Computed values

At the r²SCAN level, Mg replacing Co at the coincident-site interface formed by Si-terminated CoSi2(111) and N-terminated WC-type TaN(0001) (lowest-energy site, one solute atom per 0.86 nm², 7:12 surface unit cell match, twist angle 10.9°, TaN strain -2.2% and -2.2%) (remark: an idealized interface, with no sites tried inside the TaN; a lower structure may exist; the clean interface may be only metastable) shows a shortest Mg-N distance from the solute of 2.00 Å, a shortest Mg-Si distance from the solute of 2.65 Å, a Bader charge of the Mg solute of 1.67 e and a Voronoi volume of the Mg solute of 13.5 Å³.